Simulation summary

At the strained cells' levels (r2SCAN, without spin-orbit coupling) level, Al$_2$TeSe$_4$ (space group I4/m) shows an electrons' deformation potential of 3.0 eV.
According to strained cells' levels (r2SCAN, without spin-orbit coupling), CdBeSe2 (space group I-42d) (temperature: 600, bands: hse06, carriers: electrons, doping: 19) has an electrons' deformation potential of 5.0 eV.
According to strained cells' levels (r2SCAN, without spin-orbit coupling), Ca5Bi6O8Cl12 (space group Immm) has an electrons' deformation potential of 4.8 eV.
At the strained cells' levels (r2SCAN, without spin-orbit coupling) level, AlZnPS (space group R3m) shows an electrons' deformation potential of 2.2 eV.
According to strained cells' levels (r2SCAN, without spin-orbit coupling), BiAsTe$_3$ (space group P2$_1$/m) has an electrons' deformation potential of 1.6 eV.
According to strained cells' levels (r2SCAN, without spin-orbit coupling), WTeSe (space group P-3m1) has an electrons' deformation potential of 2.0 eV.
According to strained cells' levels (r2SCAN, without spin-orbit coupling), Sn4TeS3 (space group Pm) has an electrons' deformation potential of 1.8 eV.
According to strained cells' levels (r2SCAN, without spin-orbit coupling), Lu2MoO6 (space group C2/c) has an electrons' deformation potential of 1.5 eV.